Relaxed structures from a DFT study of interstitial H in amorphous In2O3 (in cells of 150 atoms)

They can include metastable forms and reference structures, such as a clean host or a free molecule. Learned potentials proposed many of the starting structures, and made any amorphous part.

A periodic cell (HIn60O90, charge +1), relaxed in HSE06:
151
Lattice="12.5495 0 0 0 12.5495 0 0 0 12.5495" pbc="T T T"
In 5.467 12.185 0.026
O 6.976 5.047 0.109
O 10.461 7.536 0.192
In 11.428 12.024 0.174
In 8.918 6.083 0.331
In 12.419 8.236 0.54
O 10.108 4.165 0.627
In 3.351 8.999 0.628
O 5.242 10.185 0.665
O 3.852 4.92 0.805
O 1.814 2.202 0.927
In 12.287 3.315 0.938
O 1.888 7.434 0.899
In 5.443 6.25 1.017
O 7.461 7.713 1.048
O 11.276 10.015 1.002
In 9.248 9.189 1.116
O 9.992 0.485 1.214
O 1.061 4.876 1.195
In 1.887 12.447 1.357
O 7.43 2.711 1.764
In 7.998 0.393 1.884
O 2.105 10.244 1.957
O 5.904 12.483 2.089
In 2.735 3.731 2.192
O 4.661 8.146 2.192
O 7.997 10.652 2.21
O 12.505 12.269 2.182
O 9.107 5.826 2.428
In 9.233 3.672 2.628
O 12.33 8.046 2.667
In 5.958 10.043 2.685
O 4.363 2.618 2.771
O 11.36 2.91 2.797
In 12.25 10.239 2.92
O 5.934 5.732 3.013
In 1.485 6.782 2.952
In 10.964 0.761 3.099
O 9.411 8.371 3.17
O 2.587 0.134 3.338
O 9.024 1.336 3.506
In 6.055 3.552 3.471
In 7.675 6.94 3.463
In 4.624 0.669 3.579
O 2.977 5.387 3.607
In 10.813 6.888 3.777
In 4.406 6.994 3.883
O 10.518 11.105 3.857
In 2.658 10.231 4.041
O 4.653 10.962 4.041
O 7.9 3.833 4.241
O 6.791 8.731 4.187
In 8.643 10.088 4.217
O 1.514 3.002 4.263
O 2.568 8.086 4.341
O 0.238 5.838 4.374
In 12.082 3.811 4.628
O 10.325 4.975 4.588
O 6.171 1.697 4.686
O 0.687 10.649 4.763
In 1.586 0.963 4.968
O 11.94 0.965 5.051
O 7.365 11.597 5.101
In 8.074 1.056 5.275
O 4.799 4.012 5.477
In 2.687 4.276 5.5
O 11.274 7.921 5.538
O 7.575 6.323 5.582
In 11.364 11.542 5.68
O 3.84 0.741 5.776
In 8.804 4.587 5.93
O 4.864 7.157 5.864
In 5.006 11.376 6.104
O 8.808 9.505 6.238
O 3.209 10.149 6.229
In 0.29 6.868 6.366
O 9.642 12.508 6.492
In 5.273 2.168 6.56
O 8.847 2.487 6.612
O 11.612 3.501 6.626
In 7.073 8.155 6.597
In 3.212 8.021 6.7
O 1.402 -0.001 6.802
In 5.604 5.367 6.833
O 2.072 5.864 6.757
In 10.817 1.642 7.137
O 6.221 0.205 7.247
O 2.377 3.031 7.169
In 1.287 10.5 7.164
In 7.951 11.279 7.176
In 10.404 8.462 7.349
O 6.082 9.976 7.34
O 11.636 10.319 7.276
O 1.319 8.402 7.497
O 6.428 3.571 7.832
In 2.648 1.094 8.006
O 9.001 4.803 8.033
O 11.574 6.647 8.04
O 6.234 6.834 8.105
O 8.602 7.781 8.167
In 11.199 4.628 8.436
O 4.16 5.183 8.437
O 11.859 0.45 8.529
O 4.455 1.989 8.571
In 8.265 2.788 8.677
In 2.178 4.649 8.707
O 3.747 8.459 8.741
O 8.659 10.902 9.044
O 3.782 11.812 8.996
O 10.416 2.662 9.156
In 7.841 6.043 9.227
In 4.997 10.062 9.247
In 5.676 0.517 9.33
O 0.422 3.82 9.261
O 0.98 10.527 9.321
In 11.361 11.051 9.277
O 7.679 0.99 9.485
O 10.616 9.029 9.506
In 5.019 3.722 9.703
In 4.738 6.901 9.816
In 1.776 8.502 9.807
In 12.486 1.883 9.874
In 8.476 9.012 9.892
O 1.935 1.163 10.044
O 6.312 8.656 10.099
O 2.503 6.506 10.216
O 6.126 5.371 10.384
O 10.826 5.211 10.451
In 10.943 7.218 10.503
O 6.008 11.462 10.62
O 8.147 3.453 10.745
O 3.012 3.935 10.733
In 2.267 11.612 10.663
In 8.36 12.036 10.817
O 8.697 7.005 10.858
O 10.457 11.933 10.919
O 0.237 7.942 11.108
In 10.135 3.433 11.215
O 2.974 9.694 11.206
O 5.235 2.217 11.259
In 3.035 2.119 11.694
H 6.678 5.217 11.668
O 11.768 2.243 11.8
O 8.296 9.949 11.853
O 4.717 7.478 12.024
In 2.38 5.68 12.119
In 6.438 8.851 12.142
O 0.837 11.968 12.133
In 6.981 2.763 12.313
O 3.468 0.131 12.358
O 7.39 0.569 12.382

A periodic cell (HIn60O90, charge +1), relaxed in r2SCAN:
151
Lattice="12.5495 0 0 0 12.5495 0 0 0 12.5495" pbc="T T T"
In 5.477 12.185 0.003
O 10.525 7.529 0.182
In 11.432 12.128 0.154
In 8.995 6.066 0.368
O 7.327 4.79 0.486
In 12.464 8.303 0.532
O 10.15 4.099 0.59
In 5.57 5.782 0.584
O 3.809 4.685 0.665
In 3.371 9.036 0.659
O 5.272 10.181 0.654
O 1.748 2.206 0.894
In 12.234 3.315 0.942
O 1.929 7.439 0.889
O 11.292 10.081 0.96
O 7.586 7.702 1.095
In 9.295 9.224 1.107
O 9.988 0.595 1.19
O 1.023 4.897 1.204
In 1.877 12.493 1.342
O 7.376 2.517 1.793
In 7.993 0.375 1.876
O 1.945 10.278 1.956
O 5.87 12.434 2.092
In 2.667 3.685 2.209
O 8.021 10.701 2.187
O 12.493 12.362 2.171
In 9.137 3.6 2.509
O 9.288 5.804 2.509
O 4.253 8.753 2.643
O 4.356 2.624 2.725
O 12.348 8.088 2.653
O 11.293 2.953 2.838
O 5.847 5.831 2.81
In 5.933 10.207 2.752
In 1.463 6.755 2.915
In 12.345 10.293 2.885
In 10.939 0.78 3.12
O 9.418 8.39 3.142
O 2.577 0.242 3.299
In 7.655 6.949 3.313
In 6.008 3.609 3.437
O 9.009 1.34 3.543
O 2.997 5.385 3.548
In 4.604 0.698 3.58
In 10.804 6.913 3.781
In 4.414 7.041 3.811
O 10.527 11.096 3.793
In 2.767 10.04 3.975
O 7.873 3.947 4.145
O 6.787 8.744 4.122
O 1.476 2.985 4.234
In 8.637 10.056 4.198
O 4.626 11.12 4.152
O 0.228 5.819 4.317
O 2.407 7.963 4.503
In 12.024 3.845 4.643
O 6.126 1.729 4.686
O 0.761 10.746 4.784
O 10.392 5.164 4.945
In 1.53 0.889 4.967
O 11.897 0.917 5.103
O 7.37 11.558 5.085
In 8.006 1.01 5.279
O 4.785 4.038 5.421
In 2.658 4.272 5.456
O 7.454 6.327 5.533
O 11.336 8.069 5.485
In 11.29 11.443 5.651
O 4.887 7.2 5.832
O 3.733 0.771 5.906
In 8.696 4.64 5.924
O 8.805 9.477 6.24
O 3.201 10.098 6.224
In 4.922 11.39 6.218
In 0.293 6.888 6.275
O 8.82 2.509 6.534
O 9.621 12.487 6.521
In 5.254 2.223 6.559
In 7.051 8.135 6.618
O 11.749 3.429 6.661
O 2.063 5.858 6.734
In 3.18 7.948 6.691
In 5.602 5.4 6.789
O 1.295 0.005 6.926
In 10.767 1.657 7.027
In 1.27 10.432 7.083
O 6.236 0.243 7.221
O 2.378 3.046 7.164
In 7.932 11.247 7.19
In 10.388 8.396 7.337
O 11.616 10.31 7.306
O 6.085 9.977 7.404
O 1.291 8.369 7.538
O 6.438 3.617 7.804
H 0.205 0.24 7.851
In 2.729 1.107 7.975
O 8.977 4.782 8.045
O 11.583 6.636 7.968
O 6.252 6.774 8.177
O 8.589 7.701 8.176
In 11.166 4.637 8.369
O 4.157 5.195 8.393
O 11.948 0.449 8.456
O 4.496 2.038 8.589
In 8.262 2.761 8.612
In 2.168 4.658 8.665
O 3.741 8.463 8.712
O 3.805 11.841 8.943
O 8.714 10.848 9.043
O 10.451 2.583 9.108
In 5.707 0.548 9.337
O 0.392 3.917 9.299
In 4.958 10.054 9.333
O 0.972 10.546 9.304
In 11.343 10.934 9.326
O 7.736 0.956 9.446
In 7.794 5.913 9.379
O 10.603 8.957 9.521
In 5.007 3.772 9.733
In 4.718 6.908 9.797
In 1.777 8.512 9.777
In 12.527 1.971 9.87
In 8.429 8.946 9.881
O 1.935 1.179 10.008
O 2.545 6.535 10.23
O 6.252 8.607 10.18
O 10.745 5.184 10.405
In 10.948 7.183 10.545
O 8.104 3.531 10.626
O 5.959 5.417 10.636
O 6.029 11.463 10.595
In 2.271 11.636 10.641
O 2.964 3.929 10.661
In 8.373 11.993 10.811
O 8.666 6.999 10.913
O 10.496 12.01 10.86
O 0.269 7.926 11.101
In 10.097 3.382 11.165
O 3.055 9.718 11.166
O 5.254 2.207 11.251
In 3.06 2.163 11.709
O 11.745 2.189 11.785
O 8.31 9.94 11.835
In 2.336 5.676 12.112
O 0.841 11.957 12.114
In 6.471 8.78 12.234
O 3.469 0.148 12.337
O 7.407 0.564 12.344
In 7.02 2.788 12.293
O 4.715 7.475 12.291

A periodic cell (HIn60O90, charge +1), relaxed in HSE06:
151
Lattice="12.5495 0 0 0 12.5495 0 0 0 12.5495" pbc="T T T"
In 5.476 12.173 0.008
O 10.503 7.522 0.18
In 11.433 12.061 0.157
In 8.96 6.077 0.367
O 7.289 4.815 0.451
In 12.444 8.266 0.541
O 10.157 4.133 0.585
In 5.559 5.808 0.648
O 3.811 4.714 0.674
In 3.364 9.03 0.69
O 5.271 10.181 0.673
O 1.772 2.215 0.892
In 12.232 3.331 0.934
O 1.914 7.437 0.913
O 11.295 10.047 0.974
O 7.579 7.716 1.09
In 9.283 9.22 1.113
O 10.008 0.544 1.181
O 1.031 4.886 1.188
In 1.872 12.507 1.355
O 7.436 2.524 1.764
In 8.008 0.376 1.854
O 1.963 10.292 1.989
O 5.882 12.447 2.09
In 2.684 3.691 2.193
O 8.021 10.697 2.195
O 12.494 12.333 2.175
In 9.146 3.628 2.503
O 9.241 5.816 2.501
O 4.375 2.655 2.743
O 12.338 8.075 2.655
O 4.26 8.746 2.662
O 11.291 2.946 2.82
O 5.844 5.842 2.842
In 5.936 10.214 2.76
In 1.448 6.753 2.933
In 12.358 10.28 2.897
In 10.948 0.767 3.106
O 9.412 8.387 3.146
O 2.58 0.309 3.297
In 7.646 6.976 3.318
O 9.018 1.292 3.532
In 6.008 3.617 3.486
O 2.978 5.38 3.544
In 4.61 0.71 3.561
In 10.79 6.915 3.792
In 4.385 7.031 3.82
O 10.549 11.072 3.812
In 2.771 10.022 3.988
O 6.799 8.763 4.128
O 4.616 11.133 4.14
O 7.881 3.898 4.151
In 8.65 10.067 4.196
O 1.464 2.994 4.264
O 0.208 5.824 4.325
O 2.403 7.956 4.502
In 12.018 3.847 4.628
O 6.116 1.719 4.705
O 0.773 10.719 4.79
O 10.361 5.131 4.875
In 1.539 0.907 4.981
O 11.911 0.907 5.086
O 7.392 11.569 5.091
In 8.014 1.021 5.263
O 4.782 4.035 5.437
In 2.659 4.266 5.459
O 7.458 6.32 5.526
O 11.33 8.051 5.491
In 11.309 11.46 5.654
O 4.857 7.176 5.826
O 3.741 0.761 5.926
In 8.698 4.631 5.915
O 8.805 9.476 6.233
O 3.211 10.091 6.224
In 4.925 11.396 6.195
In 0.303 6.898 6.278
O 8.799 2.501 6.545
O 9.635 12.49 6.522
In 5.247 2.213 6.574
O 11.699 3.429 6.631
In 7.063 8.133 6.598
O 2.051 5.84 6.73
In 3.19 7.955 6.711
In 5.589 5.397 6.8
O 1.306 0.001 6.926
In 10.749 1.661 7.04
In 1.281 10.429 7.081
O 6.222 0.218 7.229
O 2.419 3.024 7.16
In 7.936 11.247 7.173
In 10.384 8.397 7.33
O 11.629 10.322 7.303
O 6.08 9.97 7.364
O 1.309 8.37 7.54
O 6.424 3.61 7.801
H 0.205 0.251 7.858
O 11.563 6.627 7.92
In 2.744 1.082 7.987
O 8.959 4.786 8.037
O 6.236 6.803 8.141
O 8.58 7.721 8.169
In 11.165 4.64 8.349
O 4.149 5.198 8.402
O 11.957 0.464 8.457
O 4.505 2.021 8.609
In 8.255 2.772 8.624
In 2.183 4.621 8.643
O 3.742 8.478 8.737
O 8.631 10.841 9.045
O 3.798 11.822 8.969
O 10.45 2.6 9.093
O 0.4 3.903 9.233
In 5.717 0.534 9.33
In 7.78 5.952 9.334
In 5.001 10.057 9.281
O 0.987 10.54 9.309
In 11.388 10.915 9.329
O 7.731 0.963 9.446
O 10.592 8.961 9.499
In 5.003 3.772 9.738
In 4.719 6.909 9.792
In 1.79 8.517 9.819
In 12.536 1.987 9.859
In 8.424 8.949 9.884
O 1.931 1.172 10.007
O 6.245 8.609 10.185
O 2.572 6.56 10.275
O 10.792 5.204 10.373
O 8.135 3.49 10.649
O 5.988 5.425 10.556
In 10.929 7.197 10.552
O 6.007 11.463 10.595
O 2.961 3.922 10.659
In 2.276 11.629 10.663
In 8.374 11.995 10.799
O 8.678 6.989 10.885
O 10.498 11.948 10.858
O 0.242 7.941 11.103
In 10.119 3.434 11.155
O 2.985 9.711 11.236
O 5.253 2.246 11.273
In 3.061 2.154 11.697
O 11.761 2.26 11.757
O 8.304 9.928 11.837
In 2.344 5.68 12.125
O 0.842 11.989 12.125
In 6.46 8.794 12.234
O 3.476 0.153 12.346
O 7.399 0.541 12.336
In 7.026 2.795 12.292
O 4.733 7.482 12.329

A periodic cell (HIn60O90, charge +1), relaxed in r2SCAN:
151
Lattice="12.5495 0 0 0 12.5495 0 0 0 12.5495" pbc="T T T"
In 5.471 12.164 0.01
In 11.417 12.115 0.143
O 10.52 7.542 0.194
In 9.015 6.06 0.374
O 7.338 4.796 0.47
In 12.473 8.297 0.539
O 10.154 4.102 0.61
In 5.588 5.791 0.607
O 3.837 4.676 0.671
In 3.378 9.045 0.652
O 5.284 10.167 0.659
O 1.762 2.214 0.88
In 12.264 3.32 0.924
O 1.944 7.438 0.883
O 11.296 10.075 0.962
O 7.586 7.678 1.106
In 9.291 9.226 1.105
O 9.97 0.577 1.186
O 1.045 4.904 1.216
In 1.879 12.485 1.305
O 7.354 2.526 1.782
In 7.982 0.373 1.876
O 1.949 10.27 1.92
O 5.871 12.421 2.103
O 12.501 12.366 2.148
In 2.689 3.678 2.211
O 8.029 10.694 2.188
In 9.142 3.572 2.507
O 9.314 5.788 2.547
O 4.26 8.762 2.644
O 4.369 2.616 2.746
O 12.35 8.071 2.654
O 11.317 2.94 2.802
O 5.858 5.829 2.822
In 5.942 10.213 2.775
In 1.469 6.749 2.911
In 12.34 10.289 2.869
In 10.939 0.769 3.096
O 9.433 8.38 3.146
O 2.613 0.223 3.243
In 7.665 6.958 3.317
In 6.031 3.598 3.425
O 9.024 1.397 3.506
In 4.63 0.693 3.612
O 3.006 5.384 3.553
In 10.809 6.871 3.79
In 4.416 7.049 3.808
O 10.543 11.118 3.801
In 2.765 10.047 3.959
O 6.795 8.743 4.135
O 1.504 2.98 4.212
O 7.889 3.956 4.152
In 8.668 10.06 4.198
O 4.635 11.117 4.189
O 0.23 5.807 4.309
O 2.41 7.965 4.488
In 12.065 3.808 4.575
O 6.201 1.737 4.675
O 0.762 10.756 4.722
In 1.531 0.844 4.883
O 10.464 5.074 5.037
O 7.432 11.596 5.043
O 11.884 0.984 5.072
In 8.098 1.037 5.276
O 4.761 4.012 5.446
In 2.661 4.283 5.463
O 7.459 6.324 5.537
O 11.296 8.017 5.497
In 11.351 11.491 5.648
O 3.759 0.834 5.847
O 4.872 7.192 5.83
In 8.696 4.642 5.937
O 8.786 9.468 6.238
O 3.163 10.094 6.217
In 0.277 6.888 6.291
In 4.834 11.409 6.275
In 5.311 2.193 6.537
O 8.975 2.522 6.544
O 9.636 12.472 6.516
In 7.037 8.144 6.607
O 12.036 3.368 6.71
O 2.043 5.861 6.745
In 3.16 7.961 6.678
In 5.603 5.396 6.773
O 1.334 12.547 6.783
H 0.465 3.197 6.972
In 10.852 1.562 7.144
In 1.262 10.483 7.126
O 6.219 0.236 7.216
O 2.063 3.072 7.155
In 7.903 11.25 7.151
In 10.379 8.43 7.349
O 11.616 10.303 7.276
O 6.056 9.978 7.383
O 1.274 8.385 7.528
O 6.468 3.602 7.771
In 2.623 1.129 7.925
O 11.584 6.641 8.005
O 8.986 4.813 8.057
O 6.239 6.772 8.162
O 8.579 7.715 8.185
O 4.134 5.164 8.359
O 4.416 2.068 8.508
In 11.146 4.68 8.481
O 11.9 0.438 8.564
In 8.285 2.773 8.61
In 2.137 4.721 8.733
O 3.732 8.458 8.704
O 3.801 11.835 8.868
O 8.637 10.874 9.024
O 10.443 2.669 9.098
In 5.646 0.578 9.318
O 0.374 3.886 9.331
In 4.952 10.055 9.331
O 0.982 10.54 9.309
In 11.35 11.035 9.284
O 7.682 0.993 9.443
In 7.787 5.947 9.381
O 10.598 9.021 9.51
In 4.999 3.768 9.697
In 4.717 6.909 9.78
In 1.768 8.523 9.768
In 12.527 1.892 9.893
In 8.422 8.981 9.875
O 1.981 1.192 10.009
O 2.529 6.53 10.215
O 6.24 8.604 10.175
O 10.754 5.23 10.5
O 8.119 3.532 10.633
O 5.959 5.41 10.601
In 10.928 7.248 10.553
O 5.993 11.491 10.582
In 2.276 11.647 10.616
O 2.971 3.954 10.672
In 8.327 12.01 10.793
O 8.657 7.029 10.92
O 10.427 11.956 10.899
O 0.268 7.94 11.104
O 3.072 9.729 11.15
O 5.249 2.208 11.193
In 10.102 3.389 11.189
In 3.065 2.168 11.695
O 11.734 2.183 11.797
O 8.28 9.938 11.841
In 2.368 5.684 12.125
O 0.827 11.991 12.073
In 6.475 8.76 12.232
O 3.475 0.148 12.321
O 7.38 0.573 12.347
In 7.01 2.789 12.273
O 4.709 7.459 12.284

A periodic cell (HIn60O90, charge +1), relaxed in HSE06:
151
Lattice="12.5495 0 0 0 12.5495 0 0 0 12.5495" pbc="T T T"
In 5.471 12.151 0.014
In 11.416 12.052 0.143
O 10.495 7.536 0.197
O 7.3 4.82 0.435
In 8.982 6.069 0.384
In 12.452 8.264 0.547
O 10.154 4.131 0.612
O 3.837 4.711 0.685
In 5.578 5.82 0.674
In 3.37 9.037 0.68
O 5.282 10.164 0.676
O 1.785 2.225 0.876
In 12.267 3.331 0.919
O 1.929 7.434 0.901
O 11.296 10.044 0.975
O 7.574 7.687 1.105
In 9.278 9.223 1.113
O 9.987 0.528 1.181
O 1.051 4.892 1.196
In 1.874 12.494 1.316
O 7.397 2.539 1.761
In 7.994 0.375 1.855
O 1.97 10.282 1.95
O 12.499 12.336 2.145
O 5.882 12.432 2.1
In 2.705 3.684 2.201
O 8.025 10.691 2.197
In 9.154 3.586 2.506
O 9.28 5.797 2.552
O 12.342 8.063 2.653
O 4.269 8.744 2.658
O 4.388 2.642 2.757
O 11.321 2.932 2.788
In 5.942 10.213 2.778
O 5.859 5.836 2.854
In 1.456 6.751 2.924
In 12.349 10.278 2.879
In 10.949 0.754 3.084
O 2.609 0.29 3.238
O 9.425 8.379 3.15
In 7.657 6.98 3.325
O 9.036 1.368 3.491
In 6.045 3.591 3.451
In 4.631 0.705 3.595
O 2.986 5.38 3.552
In 10.795 6.872 3.8
In 4.388 7.033 3.817
O 10.56 11.098 3.817
In 2.765 10.026 3.97
O 6.807 8.76 4.141
O 1.498 2.993 4.232
O 7.9 3.919 4.157
In 8.677 10.069 4.198
O 4.62 11.124 4.167
O 0.207 5.816 4.304
O 2.404 7.959 4.488
In 12.068 3.816 4.558
O 6.201 1.726 4.685
O 0.774 10.729 4.724
In 1.54 0.859 4.897
O 10.445 5.046 4.995
O 11.903 0.958 5.053
O 7.453 11.607 5.053
In 8.112 1.045 5.259
O 4.757 4.004 5.463
In 2.664 4.273 5.473
O 7.466 6.32 5.531
O 11.291 8 5.503
In 11.367 11.499 5.65
O 3.773 0.827 5.847
O 4.842 7.165 5.824
In 8.697 4.636 5.929
O 8.791 9.471 6.233
O 3.179 10.088 6.219
In 4.845 11.41 6.239
In 0.288 6.901 6.289
In 5.314 2.179 6.544
O 9.649 12.476 6.513
O 8.959 2.516 6.553
In 7.054 8.144 6.59
O 12.023 3.346 6.684
O 2.031 5.846 6.739
In 3.173 7.967 6.698
In 5.591 5.391 6.782
O 1.363 12.537 6.786
H 0.433 3.186 6.959
In 1.278 10.477 7.126
In 7.909 11.251 7.138
O 6.2 0.211 7.222
In 10.831 1.565 7.161
O 2.084 3.055 7.159
In 10.38 8.433 7.344
O 6.054 9.97 7.344
O 11.633 10.315 7.275
O 1.295 8.384 7.53
O 6.46 3.595 7.762
In 2.635 1.121 7.936
O 8.968 4.821 8.049
O 11.569 6.631 7.959
O 6.226 6.8 8.124
O 8.574 7.739 8.179
O 4.127 5.166 8.364
O 4.428 2.051 8.52
In 11.14 4.692 8.472
O 11.887 0.456 8.579
In 8.276 2.787 8.623
In 2.143 4.704 8.723
O 3.735 8.472 8.73
O 3.797 11.82 8.909
O 8.555 10.87 9.03
O 10.438 2.696 9.08
In 5.652 0.564 9.314
O 0.374 3.888 9.285
In 7.777 5.99 9.338
In 4.998 10.059 9.279
O 0.996 10.536 9.312
In 11.394 11.032 9.285
O 7.675 0.999 9.435
O 10.59 9.028 9.492
In 4.993 3.767 9.698
In 4.72 6.91 9.772
In 1.777 8.525 9.808
In 12.534 1.915 9.883
In 8.422 8.988 9.88
O 1.974 1.186 10.008
O 2.543 6.538 10.241
O 6.234 8.607 10.178
O 10.784 5.255 10.476
O 5.986 5.414 10.517
In 10.905 7.267 10.566
O 5.978 11.49 10.585
In 2.281 11.637 10.637
O 8.147 3.486 10.658
O 2.969 3.945 10.672
In 8.329 12.02 10.783
O 8.665 7.025 10.897
O 10.427 11.903 10.895
O 0.243 7.95 11.109
O 5.247 2.239 11.208
In 10.12 3.44 11.184
O 2.997 9.716 11.219
In 3.064 2.156 11.683
O 11.749 2.255 11.769
O 8.274 9.924 11.847
In 2.374 5.687 12.134
O 0.826 12.02 12.082
In 6.465 8.771 12.231
O 3.48 0.151 12.33
O 7.372 0.558 12.341
In 7.01 2.797 12.274
O 4.727 7.463 12.312

A periodic cell (HIn60O90, charge -1), relaxed in r2SCAN:
151
Lattice="12.5495 0 0 0 12.5495 0 0 0 12.5495" pbc="T T T"
O 10.52 7.518 0.147
In 11.436 12.084 0.153
In 8.941 6.075 0.323
O 7.229 4.831 0.44
O 10.13 4.153 0.572
O 3.618 4.707 0.631
In 5.426 5.73 0.551
In 12.463 8.226 0.552
O 5.257 10.185 0.643
In 3.338 8.984 0.657
O 1.755 2.249 0.849
In 12.272 3.445 0.886
O 1.89 7.349 0.896
O 11.315 10.032 0.971
O 7.598 7.757 1.095
In 9.296 9.224 1.096
O 9.975 0.51 1.188
In 1.872 12.512 1.302
O 7.44 2.561 1.775
In 7.993 0.401 1.877
O 1.941 10.25 1.935
O 0.86 4.793 1.97
O 12.504 12.328 2.149
O 5.882 12.449 2.082
O 8.028 10.707 2.187
In 2.635 3.659 2.288
O 9.223 5.844 2.443
In 9.207 3.652 2.566
O 4.263 8.744 2.623
O 4.388 2.631 2.661
O 12.341 8.017 2.689
In 5.942 10.208 2.726
O 11.301 2.896 2.773
O 5.83 5.836 2.772
In 12.353 10.261 2.878
In 1.429 6.636 2.985
In 10.953 0.773 3.084
O 9.435 8.398 3.146
O 2.6 0.272 3.229
In 7.636 6.978 3.274
In 6.021 3.616 3.411
O 9.025 1.333 3.533
In 4.621 0.709 3.575
O 3.071 5.378 3.634
In 10.793 6.887 3.781
In 4.417 7.046 3.809
O 10.557 11.089 3.81
In 2.772 10.015 3.955
O 6.792 8.758 4.111
O 4.625 11.112 4.117
O 7.859 3.936 4.154
In 8.661 10.074 4.19
O 1.552 2.951 4.289
O 2.429 7.952 4.498
In 12.102 3.805 4.559
O 10.346 4.983 4.631
O 0.273 5.811 4.552
O 6.168 1.732 4.657
O 0.78 10.711 4.743
In 1.576 0.876 4.928
O 11.928 0.945 5.054
O 7.376 11.573 5.064
In 8.051 1.024 5.278
O 4.816 4.023 5.418
In 2.678 4.316 5.501
O 7.52 6.332 5.51
O 11.258 7.969 5.531
In 11.363 11.498 5.651
O 3.801 0.779 5.817
O 4.924 7.207 5.825
In 8.771 4.617 5.885
O 8.797 9.484 6.231
O 3.222 10.097 6.203
In 4.931 11.397 6.184
In 0.294 6.908 6.371
In 5.27 2.206 6.535
O 8.875 2.499 6.537
O 9.645 12.482 6.498
O 11.676 3.481 6.598
In 7.073 8.134 6.6
In 3.193 7.953 6.674
O 1.379 0.003 6.809
In 5.658 5.391 6.758
O 2.105 5.903 6.801
In 10.869 1.623 7.08
In 1.306 10.495 7.108
O 6.254 0.238 7.214
O 2.381 3.066 7.165
In 7.94 11.259 7.163
O 11.641 10.303 7.271
In 10.389 8.454 7.365
O 6.091 9.979 7.368
O 1.305 8.417 7.528
O 6.455 3.588 7.802
In 2.653 1.124 7.974
O 8.986 4.817 7.987
O 11.592 6.673 8.069
O 6.291 6.772 8.148
O 8.606 7.731 8.192
O 4.197 5.185 8.333
In 11.18 4.632 8.368
O 11.883 0.45 8.525
O 4.475 2.011 8.542
In 8.294 2.769 8.595
In 2.187 4.66 8.671
O 3.763 8.484 8.685
O 3.809 11.829 8.925
O 8.647 10.874 9.036
O 10.422 2.647 9.113
In 5.699 0.553 9.319
O 0.395 3.86 9.252
In 4.989 10.063 9.296
O 1.008 10.555 9.3
In 11.386 11.052 9.272
In 7.827 5.922 9.373
O 7.72 0.992 9.468
O 10.616 9.04 9.527
In 5.046 3.758 9.67
In 4.722 6.896 9.737
In 1.794 8.53 9.764
In 12.507 1.901 9.871
In 8.441 8.979 9.893
O 1.964 1.188 10.028
O 2.567 6.548 10.143
O 6.25 8.612 10.162
O 10.653 5.233 10.355
In 10.979 7.218 10.493
O 8.113 3.571 10.611
O 3.05 3.916 10.559
O 5.957 5.425 10.591
O 6.021 11.477 10.589
In 2.298 11.646 10.633
In 8.363 12.01 10.814
O 8.635 7.04 10.913
O 10.461 11.946 10.899
O 0.291 7.939 11.095
O 5.27 2.222 11.238
In 10.117 3.413 11.158
O 3.043 9.712 11.179
In 3.076 2.21 11.701
O 11.731 2.201 11.797
O 8.286 9.957 11.84
H 0.532 4.832 11.929
In 2.142 5.625 11.981
O 0.84 11.966 12.084
In 6.453 8.773 12.221
O 3.476 0.168 12.327
O 7.396 0.582 12.345
In 7.04 2.812 12.278
O 4.709 7.487 12.287
In 5.476 12.188 12.548
